First-principles data

Nb(CH3O)5 + SiH4 → Nb(CH3O)4(SiH3) + CH3OH (silylation, gas phase)
functional: ωB97M-V//ωB97X-D3(BJ)
κ_Eck at 100 °C for the highest-lying TS: 2.4
κ_Eck at 200 °C for the highest-lying TS: 1.7
κ_Eck at 300 °C for the highest-lying TS: 1.5
κ_Eck at 400 °C for the highest-lying TS: 1.3

α-cristobalite SiO2(101) with 4.9 single silanols per nm², etch step (*O)2SnF2 + HF(g) + H2O(g) → (*O)SnF3···*OH + H2O(g) (HF adding across the Sn-O back bond, with H2O as the proton's relay; once the site has reacted with 1 HF; Sn in place of the reacting Si atom; the site also has a dative bond to *OH), 1.63 nm² cell
functional: rev-vdW-DF2//r2SCAN+rVV10
remark: not checked against measurements; the product is barely a minimum
reaction energy before product desorption (relative to isolated reactants): -1.20 eV
E_des of the gaseous product: 0.48 eV

aqueous oxidation of the Si-H bond of Si(OSiH3)3-H (a cluster model of silicon's native oxide) by H2O2 with H3O⁺, 3 extra explicit H2O, preassociated etchant at 1 mol/L, multistep oxidation
functional: ωB97M-V/C-PCM//B3LYP-D4
remark: this method missed its lab check
overall free-energy barrier ΔG‡ (25 °C, largest climb from the reactants or any earlier minimum): 123.8 kJ mol⁻¹
log10 of the Eyring rate constant per bond (s⁻¹) at 25 °C and 1 M preassociated etchant: -8.9

w-AlN, (0001) epitaxial film, +1% biaxial strain, polarization reversal of 48 formula units along the lowest path found without constraints
functional: HSE06 on r2SCAN+rVV10 geometries
theoretical band gap (at the transition state): 5.02 eV

dissociation of adsorbed NH2NH into adsorbed NH2N and H on Cu(111)
functional: harmonic transition-state theory on RPBE//rev-vdW-DF2
decadic logarithm of the forward rate coefficient in s⁻¹ at 200 °C: 1.4
decadic logarithm of the forward rate coefficient in s⁻¹ at 300 °C: 3.7
decadic logarithm of the forward rate coefficient in s⁻¹ at 400 °C: 5.3
log10 of the backward rate constant in site⁻¹ s⁻¹ at 300 °C and unit coverages: 5.6

the aqueous half-reaction [Cu(CH4N2S)(H2O)5]²⁺ + e⁻ ⇌ [Cu(CH4N2S)(H2O)3]⁺ + 2 H2O, ligand, in any protonation state: thiourea
functional: ωB97M-V/SMD//B3LYP-D4 with 12 explicit outer waters
remark: the method's mean absolute error on like measurements is 0.19 V
standard reduction potential vs. SHE: 0.49 V

vacant S site near the interface between a monolayer of MoS2 and its h-BN overlayer, 1.5 Å into the monolayer MoS2 from interface 2, at a site bonded to 3 Mo, Fermi level at the VBM of monolayer MoS2, against orthorhombic S8
functional: HISS
remark: one site in one model; not converged with the cell's size; a broken-symmetry spin state; not checked against measurements
formation energy (q = -1): 4.41 eV

gas-phase dissociation GaMe(vinyl) → GaMe + C2H3
functional: ωB97M-V//ωB97X-D3(BJ)
remark: not checked against measurements
energy required to break the bond at T = 0 K: 1.71 eV

clean Pt(111) surface, reaction Ru(tmm)(CO)3 → C7H5O3Ru* + H* (by C-H scission; Ru(tmm)(CO)3 = tricarbonyl(trimethylenemethane)ruthenium) at a full inhibitor layer of ethanol (bound by EtOH → C2H5O* + ½ H2; 4.2 per nm²), 1.67 nm² supercell
functional: optB88-vdW//r2SCAN+rVV10
remark: not checked against measurements; the reference layer relaxed to a lower form
transition-state energy relative to the separated reactants: 1.43 eV
reaction barrier from the adsorbed state: 2.02 eV
change in transition-state energy due to the inhibitor (inhibited − uninhibited, most favorable site on each): 3.64 eV
reaction energy with the products still adsorbed, referenced to the separated reactants: 1.00 eV

monoclinic ZrO2 in P21/c, interstitial Cr
functional: DD-RSH-CAM
remark: a lower state may be missing; this method missed its lab check on levels
PL FWHM (300 K, electron capture, initial charge +3): 0.82 eV

atomic O adsorbed on Ir(111) precovered with 3.9 C per nm², 1.03 nm² cell
functional: rev-vdW-DF2
remark: the search may have missed a lower arrangement of the layer
minimum bond length from adsorbed-species oxygen to surface iridium: 2.05 angstrom

Ba-substituted polar orthorhombic ZrO2 with Ba on 3.12% of cation sites and 1.56% of the O sites vacant to compensate it, (111) film with ε_xx = ε_yy = 0% in the film plane, one Zr31BaO63 SQS supercell, homogeneous reversal, former spacer layers carrying the polarization afterwards and former polar layers acting as spacers
functional: r2SCAN
remark: the same calculation in r2SCAN+rVV10 missed its lab check; real films switch at far lower fields
ideal coercive field from the steepest point of the switching energy profile, forward: 9.3 MV/cm
intrinsic E_c from the steepest slope of the path (backward): 6.9 MV/cm

zinc-blende indium arsenide in No. 216, H_i defect, +1 charge state, 1 × 10²⁰ defects per cm³, at 300 K within the relaxation time approximation, excluding scattering by free carriers
functional: PBEsol (partly with r2SCAN force constants) + T-matrix and Boltzmann transport
remark: the same calculation in r2SCAN missed its lab check on dopants that give free carriers; the defect's scattering is probably a little low; the host's gap nearly or wholly closes in this functional; rough, as an atom is too loosely held to be harmonic
50% accumulation frequency of the lattice thermal conductivity: 1.1 THz
phonon MFP at 50% thermal conductivity accumulation: 130 nm

the aqueous cleavage of the Si-O bond of Si(OH)F2-OH by water, 3 further explicit waters, in pure water, an alternative to the lowest path found, associative path
functional: ωB97M-V/SMD//B3LYP-D4
remark: this method missed its lab check; the vibrations don't confirm a saddle
overall free-energy barrier ΔG‡ (25 °C, largest climb from the reactants or any earlier minimum): 69.6 kJ mol⁻¹

aqueous [Fe(C2H4NO2)(H2O)4]²⁺, octahedral, sextet, ligand bound by 1 O on N and 1 carbonyl O, protonated at amide N; ligand, in any protonation state: acetohydroxamate
functional: B3LYP-D4/C-PCM with no outer waters
bond length from Fe to the ligand's O on N: 1.955 Å
bond length from Fe to the ligand's carbonyl O: 2.067 Å
distance from Fe to the nearest coordinated water oxygen: 2.081 angstrom
longest Fe–water bond distance: 2.097 angstrom

Mg substituting for Hf at the 180° domain wall on (010) in ferroelectric orthorhombic (Pca2_1) HfO2, Pbca-like wall, tetragonal mode reversed, polar layers in registry, charge state -2, defect at (0, 0, 0) in the nonpolar parent cell, one defect per 53 Å² of wall, wall motion with O passing through the cation plane
functional: LDA on r2SCAN+rVV10 geometries
remark: not checked against measurements; uncorrected for its images' field, which can attract the wall
ΔE‡ of the domain-wall step through the defect, easier direction: 0.929 eV
activation energy of the single wall step that crosses the defect, taken in the harder direction: 0.991 eV
overall migration barrier of the domain wall past the defect in the easier direction: 0.972 eV
overall activation energy for the domain wall to cross the defect, harder direction: 1.004 eV